{"formula": "Y2WO6", "sg": "P212121, #19", "xc": "a learned potential, on a structure that the potential relaxed and DFT didn't", "mean atomic volume of the structure optimised with a machine-learned potential and not with DFT [Å^3/atom]": 12.82, "formation energy from a machine-learning potential on its own relaxed structure without DFT relaxation [eV per atom]": -3.333, "machine-learned force field energy above the hull of competing phases (MLFF-optimised geometry, not optimised by DFT) [meV per atom]": 21, "measured": "Y2WO6 (P2/c): formation enthalpy = -2929 kJ/mol"}
{"formula": "Re3GeB4", "sg": "P-6m2, #187", "xc": "a learned potential, on a structure that the potential relaxed and DFT didn't", "mean atomic volume of the structure optimised with a machine-learned potential and not with DFT [Å^3/atom]": 10.46, "formation energy from a machine-learning potential on its own relaxed structure without DFT relaxation [eV per atom]": -0.221, "machine-learned force field energy above the hull of competing phases (MLFF-optimised geometry, not optimised by DFT) [meV per atom]": 92}
{"formula": "Sr7V8O24", "sg": "Pm-3m, #221", "xc": "a learned potential, on a structure that the potential relaxed and DFT didn't", "mean atomic volume of the structure optimised with a machine-learned potential and not with DFT [Å^3/atom]": 11.22, "formation energy from a machine-learning potential on its own relaxed structure without DFT relaxation [eV per atom]": -2.909, "machine-learned force field energy above the hull of competing phases (MLFF-optimised geometry, not optimised by DFT) [meV per atom]": 57}
{"formula": "Al2B", "sg": "I4/mcm", "xc": "a learned potential, on a structure that the potential relaxed and DFT didn't", "mean atomic volume of the structure optimised with a machine-learned potential and not with DFT [Å^3/atom]": 12.05, "formation energy from a machine-learning potential on its own relaxed structure without DFT relaxation [eV per atom]": 0.262, "machine-learned force field energy above the hull of competing phases (MLFF-optimised geometry, not optimised by DFT) [meV per atom]": 295}
{"formula": "CrAl2H6", "sg": "Fm-3m, #225", "xc": "a learned potential, on a structure that the potential relaxed and DFT didn't", "mean atomic volume of the structure optimised with a machine-learned potential and not with DFT [Å^3/atom]": 6.43, "formation energy from a machine-learning potential on its own relaxed structure without DFT relaxation [eV per atom]": 0.022, "machine-learned force field energy above the hull of competing phases (MLFF-optimised geometry, not optimised by DFT) [meV per atom]": 83}
{"formula": "Sc3B4C", "sg": "Cmmm", "xc": "a learned potential, on a structure that the potential relaxed and DFT didn't", "mean atomic volume of the structure optimised with a machine-learned potential and not with DFT [Å^3/atom]": 10.93, "formation energy from a machine-learning potential on its own relaxed structure without DFT relaxation [eV per atom]": -0.765, "machine-learned force field energy above the hull of competing phases (MLFF-optimised geometry, not optimised by DFT) [meV per atom]": 56}
{"formula": "Co2Pd3", "sg": "P4132, #213", "xc": "a learned potential, on a structure that the potential relaxed and DFT didn't", "mean atomic volume of the structure optimised with a machine-learned potential and not with DFT [Å^3/atom]": 13.31, "formation energy from a machine-learning potential on its own relaxed structure without DFT relaxation [eV per atom]": -0.030, "machine-learned force field energy above the hull of competing phases (MLFF-optimised geometry, not optimised by DFT) [meV per atom]": 25}
{"formula": "FePd6AlB", "sg": "R3, #146", "xc": "a learned potential, on a structure that the potential relaxed and DFT didn't", "mean atomic volume of the structure optimised with a machine-learned potential and not with DFT [Å^3/atom]": 13.74, "formation energy from a machine-learning potential on its own relaxed structure without DFT relaxation [eV per atom]": -0.399, "machine-learned force field energy above the hull of competing phases (MLFF-optimised geometry, not optimised by DFT) [meV per atom]": 57}
{"formula": "Cd2VP2O9", "sg": "Cc", "xc": "a learned potential, on a structure that the potential relaxed and DFT didn't", "mean atomic volume of the structure optimised with a machine-learned potential and not with DFT [Å^3/atom]": 13.81, "formation energy from a machine-learning potential on its own relaxed structure without DFT relaxation [eV per atom]": -2.251, "machine-learned force field energy above the hull of competing phases (MLFF-optimised geometry, not optimised by DFT) [meV per atom]": 54}
{"formula": "Al3SiP2", "sg": "P-3m1, #164", "xc": "a learned potential, on a structure that the potential relaxed and DFT didn't", "mean atomic volume of the structure optimised with a machine-learned potential and not with DFT [Å^3/atom]": 20.66, "formation energy from a machine-learning potential on its own relaxed structure without DFT relaxation [eV per atom]": -0.266, "machine-learned force field energy above the hull of competing phases (MLFF-optimised geometry, not optimised by DFT) [meV per atom]": 244}
{"formula": "Ni2Pd6B", "sg": "Pmmm, #47", "xc": "a learned potential, on a structure that the potential relaxed and DFT didn't", "mean atomic volume of the structure optimised with a machine-learned potential and not with DFT [Å^3/atom]": 13.08, "formation energy from a machine-learning potential on its own relaxed structure without DFT relaxation [eV per atom]": -0.121, "machine-learned force field energy above the hull of competing phases (MLFF-optimised geometry, not optimised by DFT) [meV per atom]": 37}
{"formula": "PdIn2Se4", "sg": "I-42d, #122", "xc": "a learned potential, on a structure that the potential relaxed and DFT didn't", "mean atomic volume of the structure optimised with a machine-learned potential and not with DFT [Å^3/atom]": 29.33, "formation energy from a machine-learning potential on its own relaxed structure without DFT relaxation [eV per atom]": -0.405, "machine-learned force field energy above the hull of competing phases (MLFF-optimised geometry, not optimised by DFT) [meV per atom]": 190}